1. Fe2TiO5 (Cmc21), -1.5% uniaxial strain along [100]: revPBE maximum atom-resolved spin moment 3.963 μB
2. tetragonal K₃Mn₂Cl₇ (potassium manganese chloride) (I4/mmm): PBEsol+U maximum atom-resolved spin moment 4.579 μB
3. tetragonal Mn₃SnO (manganese tin oxide) (P4̄m2): DFT-HSE06 maximum atom-resolved spin moment 4.297 μB
4. NbZr2TiO8 (P-4m2): DFT-PBEsol maximum atom-resolved spin moment 0.367 μB